{"compound": "clean Ag(111)", "system": "ordered monolayer of the carboxylic acid C9H18O2 (R-COOH → RCOO* + ½ H2, R = octyl), 5.56 molecules/nm², 2 per cell", "method": "r2SCAN+rVV10 on rev-vdW-DF2 geometries", "remark": "this kind of calculation missed its lab check; such changes were mostly too negative", "coating-induced work function change [eV]": -0.21}
{"compound": "single gas-phase pair of neutral Cr and Ta atoms", "system": "lowest electronic state identified", "method": "scalar-relativistic r2SCAN", "energy gap between the two lowest electronic configurations found at 0.3 Å [eV]": 0.72, "energy gap between the two lowest electronic configurations found at 0.35 Å [eV]": 0.89, "energy gap between the two lowest electronic configurations found at 0.4 Å [eV]": 0.03, "energy gap between the two lowest electronic configurations found at 0.45 Å [eV]": 0.11, "energy gap between the two lowest electronic configurations found at 0.5 Å [eV]": 0.43, "energy gap between the two lowest electronic configurations found at 0.6 Å [eV]": 0.36}
{"compound": "otherwise H-covered Si0.5Ge0.5(001)-2×1, strained to the lattice of Si (−2.0%)", "system": "reaction SiHCl3(g) → SiHCl2* + Cl* (dissociative adsorption; SiHCl2 goes to the Ge atom and Cl to the Si atom) at the two atoms of one dimer (bare Si and bare Ge), 2.36 nm² cell", "method": "transition-state theory on HSE06-D3(BJ)//r2SCAN+rVV10", "remark": "r2SCAN+rVV10 missed its lab check on barriers; a barrierless path may exist; one random arrangement of the alloy", "log k (base 10, s⁻¹) referenced to the adsorbed state, T = 800 °C": 10.2, "log k (base 10, s⁻¹) referenced to the adsorbed state, T = 1000 °C": 10.4}
{"compound": "4H-SiC", "space_group": "P63mc", "system": "vacancy of Si next to interstitial O, 4H polytype, charge -1, spin 1/2, on the hexagonal site of Si, about Cs symmetry, nucleus: O with 2 C at 1.51 Å, part of the defect, 2.38 Å from the atom with the most spin", "method": "hybrid DFT (HSE06)", "¹⁷O principal hyperfine coupling constant (smallest in magnitude) [MHz]": -87.8, "¹⁷O principal hyperfine coupling constant (middle by magnitude) [MHz]": -89.8, "oxygen-17 hyperfine interaction tensor eigenvalue farthest from zero [MHz]": -107, "A_iso^core(¹⁷O) [MHz]": 3.37}
{"compound": "O₃ adsorbed on Ge(100)-(2×1) with one OH and one H per dimer, all OH on the same side of the row", "system": "coverage 0.78 per nm², reacted: split into O (on Ge) and O2 (on Ge), 1 O-O bond opened", "method": "r2SCAN+rVV10", "remark": "not checked against measurements; other products may be lower", "energy change on reactive adsorption of the gas-phase molecule (negative if exothermic) [eV]": -5.87}
{"compound": "Mg/Ti co-doped rocksalt AlN with 25% Mg and 25% Ti on the cation sites", "system": "zero external stress, random alloy modelled by one Al₂₄Mg₁₂Ti₁₂N₄₈ SQS", "method": "r2SCAN+rVV10", "volume per cation site [Å³]": 17.97}
{"compound": "hydroxylated anatase TiO2(001), with 4.7 terminal OH per nm²", "system": "etch step *Ti + *OH + HF(g) + NH3(g) → *Ti-F + H2O(g) + NH3(g) (HF turning OH into H2O, with NH3 as the proton's relay), 1.28 nm² cell", "method": "RPBE//r2SCAN+rVV10", "remark": "not checked against measurements; a barrierless path may exist; a higher saddle may lie on the way; the product is barely a minimum; the saddle covers only a later part of the step; the saddle covers only part of the step", "E_TS − E_products(ads) [eV]": 0.08}
{"compound": "bare Ru(0001)", "system": "reaction CH3S* → CH3* + S* at a full inhibitor layer of methanethiol (bound by MeSH → CH3S* + ½ H2; 6.3 per nm²), 1.57 nm² cell", "method": "transition-state theory on r2SCAN+rVV10", "remark": "this method missed its lab check on layers' densities and losses", "Arrhenius activation energy for the forward reaction (250 °C) [eV]": 0.53, "forward log10 A (A in s⁻¹, 250 °C)": 12.7, "base-10 logarithm of the forward rate constant in s⁻¹ at 250 °C": 7.6, "log10 of the site-normalised forward rate (s⁻¹) at 250 °C, reverse step neglected": 7.6}
{"compound": "Si2N2O", "space_group": "Cmc21", "system": "C on N's site next to a vacancy of O, charge 0, spin 1/2, about C1 symmetry, nucleus: Si with 2 N at 1.76 to 1.77 Å and 1 C at 1.84 Å, 1.84 Å from the atom with the most spin", "method": "PBEsol on HSE06 geometries", "net spin within the atom's Voronoi cell [electrons]": 0.019}
{"compound": "gas-phase dissociation WF5(OiPr)⁺ → WF5⁺ + OiPr", "method": "ωB97M-V//ωB97X-D3(BJ)", "remark": "not checked against measurements; the ion is at best metastable", "dissociation energy at 0 K [eV]": 2.48}
{"compound": "α-cristobalite SiO₂(101) slab with 4.9 Si-H terminations per nm² of surface", "system": "reaction MoOCl4 → MoOCl4* (with its Mo=O added across a bond of the surface's Si, which opens), A = 1.63 nm², P = 10 Pa", "method": "transition-state theory on HSE06-D3(BJ)//r2SCAN+rVV10", "remark": "r2SCAN+rVV10 missed its lab check on sticking probabilities; with estimated vibrations", "common logarithm of the forward reaction rate coefficient (per second, from the adsorbed state) at 250 °C": -5.2}
{"compound": "OH-terminated m-HfO₂(1̄11) (terminal OH: 2.3 nm⁻², bridging OH: 2.3 nm⁻²)", "system": "surface Hf atom (bonded to 6 O, and to Cl of the adsorbate; 1.6 Å below the adsorbate-free surface's top heavy atom; one of 2 alike) beside the adsorbed product of the step O-H* + Si(nPr)Cl3 → O-Si(nPr)Cl2* + HCl, coverage 0.76 × 10¹⁴ cm⁻²", "method": "HSE06 ΔSCF on r2SCAN+rVV10 geometries", "remark": "its lab check passed, but had no case like this; the product may have lower forms; less sure for a transition metal in a compound", "Hf 4f7/2 BE shift from the substrate signal [eV]": 0.24}
{"compound": "am-InGaZnO₄", "system": "Zn atom (with a share of the trapped electrons; neighbours O at 2.03, 2.03 and 2.30 Å; nearest metal Ga at 2.55 Å; 5.51 Å from the defect) at interstitial H (charge -1; as a hydroxyl; nearest metals Zn at 2.5 Å, Zn at 2.5 Å, Ga at 2.7 Å, In at 2.9 Å and Ga at 3.0 Å)", "method": "LAK on r2SCAN geometries", "remark": "such values missed their lab check; a learned potential made the glass; it may ionize in a larger cell; metals trap two of the electrons, and in HSE06 such forms are almost never as stable as charge +1; the sign means little, as η is near 1", "⁶⁷Zn quadrupole coupling constant (C_Q) [MHz]": -18.7, "EFG asymmetry parameter η": 0.91}
{"compound": "3-atom Ni cluster on the bare (001) surface of tetragonal, β-Mo₂N-type W₂N", "system": "energetically preferred flat adsorption geometry", "method": "DFT (PBEsol)", "remark": "the surface is metastable, as it has a lower form", "shortest Ni-Ni distance in the cluster [Å]": 2.46, "nearest-neighbor distance to a surface N atom [Å]": 1.80, "Bader net charge on the supported cluster (positive = electron-deficient) [e]": -0.84, "net spin magnetisation of the cluster by Hirshfeld partitioning [Bohr magnetons]": 0.0, "adhesion energy of the cluster to the support, without cluster relaxation energy (positive = attractive) [eV]": 11.28}
{"compound": "ferroelectric LiNbO3", "space_group": "R3c", "system": "interstitial Zn", "method": "DFT (r2SCAN)", "remark": "the guest may have taken a host atom's site", "net atomic charge of Zn from Bader analysis, defect charge state +2 [e]": 1.39}
{"compound": "(111) surface of silicon with one H atop every top-layer Si atom", "system": "etch step (*Si)GeF3 + F2(g) → *SiF + GeF4(g) (F2 breaking the last Ge-Si back bond), cell area 1.15 nm²", "method": "r2SCAN+rVV10", "length of the newly formed Si-F bond in the product [Å]": 1.62}